DFT results

Crystal & Space group & Case & Method & Remark & Result \\
\hline
gallium aluminum sulfide (GaAlS₃) & R3̄, rhombohedral & - & PBEsol & without LO-TO splitting & highest zone-center phonon 394 cm-1 \\
gallium sulfide (GaS) & - & two-dimensional crystal & PBEsol & - & calculated band gap 2.50 eV \\
Cd₅Se₄Te & I4̄m2, tetragonal & - & PBE & doubtful: it includes the strain energy of another functional's geometry & formation energy -0.57 eV/atom \\
N₈Si₃Zr₃ & P6̄, hexagonal & cell parameters taken from Ge₃Si₃N₈ & vdW-DF2 & doubtful: a control may not isolate what it is meant to, or may not be quite as described & calculated smallest direct gap 1.259 eV \\
cubic BaTiO3 & Pm-3m & +1.2% biaxial strain in the (111) plane & PBE & - & energy relative to the unstrained cell 3.838 meV/atom; mean in-plane stress, positive in tension 4.162 GPa \\
tantalum niobium carbide (TaNb₃C₄) & P3m1, trigonal & cell parameters taken from TaNb₃N₄ & PBE & - & calculated band gap 0.00 eV \\
BaCaTi2O6 & P4/mmm & -1.5% biaxial strain in the (001) plane & CHGNet 0.3.0+D3(BJ) (machine-learned potential) & - & energy relative to the unstrained cell 5.922 meV/atom; mean in-plane stress, positive in tension -5.352 GPa \\
strontium tin titanium oxide (SrSnTi₂O₆) & P4/mmm, tetragonal & - & SevenNet-l3i5 (machine-learned potential) & - & lowest optical phonon at the zone centre (negative if imaginary) -178.6 cm⁻¹ \\